Crystal	Case	Functional	Remark	Absolute HOMO level on the vacuum scale, atom side [eV]	Lowest unoccupied molecular orbital (LUMO) energy with respect to the vacuum on the atom's side of the sheet [eV]
one W atom on free-standing monolayer 1H-MoS2 with one S vacancy in the upper face, at 6% biaxial tension	where it lands from above, in a periodic sheet of 80 atoms	HSE06+rVV10 on r2SCAN+rVV10 geometries	-	-5.96	-5.28
one Ni atom on free-standing pristine monolayer 1H-MoS2, at 2% biaxial tension	adsorption geometry, 81-atom sheet under periodic boundary conditions	r2SCAN+rVV10	-	-5.72	-4.56
one Y atom on free-standing monolayer 1T-PtSe2 with one Se vacancy in the upper face	where it lands from above, in a periodic sheet of 47 atoms	HSE06+rVV10 on r2SCAN+rVV10 geometries	-	-5.34	-4.98
one Mn atom on a free-standing pristine MoTe2 monolayer with the trigonal prismatic 1H structure	adsorption geometry, 63-atom sheet under periodic boundary conditions	HSE06+rVV10 on r2SCAN+rVV10 geometries	-	-4.24	-3.68
one Sb atom on free-standing monolayer 1T-ZrS2 with one S vacancy in the upper face	where it lands from above, in a periodic sheet of 47 atoms	r2SCAN+rVV10	-	-5.85	-5.43
individual Mo atom on a free-standing 1H-WSe2 membrane with a defect cut from its upper face by removing one W and three Se atoms bonded to it	adsorption from the upper side, 77 sheet atoms per supercell	HSE06+rVV10 on r2SCAN+rVV10 geometries	-	-5.35	-4.39
single V atom on S-deficient freestanding monolayer 1T-HfS2, one S atom removed from the top surface	adsorption from the upper side, 47 sheet atoms per supercell	HSE06+rVV10 on r2SCAN+rVV10 geometries	the spin state depends on the k-mesh	-4.77	-4.45
one indium atom on an unsupported, defect-free hexagonal bilayer of SiO2	adsorption geometry, 84-atom sheet under periodic boundary conditions	HSE06+rVV10 on r2SCAN+rVV10 geometries	-	-3.13	-2.38
one Sc atom on free-standing monolayer 1H-WS2 with two S vacancies, one in each face and as close as they can be	where it lands, in a periodic sheet of 79 atoms	HSE06+rVV10 on r2SCAN+rVV10 geometries	-	-5.09	-3.90
one Ni atom on free-standing monolayer 1T-PtSe2 with one Pt vacancy	where it lands from above, in a periodic sheet of 47 atoms	r2SCAN+rVV10	-	-5.40	-4.73
one Cr atom on a free-standing pristine WSe2 monolayer with the trigonal prismatic 1H structure	adsorption geometry, 81-atom sheet under periodic boundary conditions	HSE06+rVV10 on r2SCAN+rVV10 geometries	-	-4.03	-3.47
one Re atom on free-standing monolayer 1H-MoS2 with two neighbouring S vacancies in the upper face	where it lands from above, in a periodic sheet of 79 atoms	HSE06+rVV10 on r2SCAN+rVV10 geometries	-	-5.69	-4.58